Q: What does binary-encounter-Bethe (BEB) theory on G0W0 levels//ωB97X-D3(BJ) give for gaseous C2F5Br (name: bromopentafluoroethane) (remark: not checked against measurements)?
A: The incident electron energy at maximum ionization cross section is 102 eV.

Task: estimate the binary-encounter-Bethe (BEB) theory on G0W0 levels//ωB97X-D3(BJ) result for gaseous AlH2(nBu) (name: butyldihydridoaluminium) (remark: not checked against measurements).
Answer: incident electron energy at maximum ionization cross section 67 eV